Calculated properties

Calculations on gaseous [In(NHMe)3]2 with PBE0-D3(BJ) yield a dipole moment of 0.64 D, a HOMO energy of -5.83 eV, a calculated HOMO-LUMO gap of 5.15 eV, a zero-point energy of 849.8 kJ/mol, a standard entropy at 298 K of 707 J/(mol K) and a harmonic wavenumber of the strongest infrared band of 2952 cm-1.
With ωB97M-V without VV10//ωB97X-D3(BJ), we obtain for gaseous Si(OMe)3(OtBu) (name: (tert-butoxy)trimethoxysilane) a dipole moment of 0.45 D.
With ωB97M-V without VV10//ωB97X-D3(BJ), we obtain for gaseous WO2(OEt)2 (name: diethoxodioxotungsten) a dipole moment of 2.76 D.
Calculations on gaseous GaHBr2 (name: dibromohydridogallium) with ωB97M-V without VV10//ωB97X-D3(BJ) yield a dipole moment of 1.50 D.